Computed values

When the Ag-Au-Cu-Sn compound AgAu₇CuSn₂ [Cm] is calculated with r2SCAN meta-GGA, the lattice constant a is 14.63 Å, the lattice constant b is 4.380 Å, the lattice constant c is 6.434 Å, the density is 14.40 g/cm³, the mean distance to the nearest neighbour is 2.734 Å and the β of the conventional cell is 90.64 °.
When ordered Cd₀.₅Zn₀.₅CuO₂ [Cmmm] is calculated with DFT-LDA, the volume is 9.9 Å³/atom.
We ran DFT (PBEsol) on Cd3MgS2Te2 [Pmm2] and found that its bulk modulus is 49 GPa.
When the beryllium cadmium zinc selenide BeCdZnSe₃ [Imm2] is calculated with HSE06 hybrid DFT, the lattice constant a is 3.950 Å, the lattice constant b is 3.952 Å, the lattice constant c is 17.44 Å, the density is 5.169 g/cm³, the mean distance to the nearest neighbour is 2.402 Å and the shortest distance from Be to its first shell of neighbours is 2.294 Å.